Calculated properties

| compound | symmetry | system | method | work function φ [eV] |
|---|---|---|---|---|
| (0001) BaGa surface | R$\bar{3}$m, rhombohedral | - | r2SCAN+rVV10 | 2.93 |
| BaAg3Al5 | Cmcm | (001) surface | DFT-r2SCAN | 2.80 |
| (131) La$_{3}$CS$_{2}$ surface | C2/m, monoclinic | - | DFT-r2SCAN | 2.20 |
| (021) Sc$_{2}$Rh$_{3}$Ge$_{5}$ surface | C2/c, monoclinic | - | DFT-PBEsol | 3.79 |
| (013) Y$_{3}$Te$_{2}$ surface | Pnma, orthorhombic | - | DFT-r2SCAN | 3.05 |
| keithconnite (Pd$_{20}$Te$_{7}$) | - | (01$\bar{1}$2) face | r2SCAN+rVV10 | 4.80 |
| Nb2Co | I4/mcm | (112) surface, no spin | DFT-r2SCAN | 4.09 |
| (201) Hf$_{2}$Ti$_{2}$N$_{3}$ surface | C2/m, monoclinic | - | DFT-r2SCAN | 3.41 |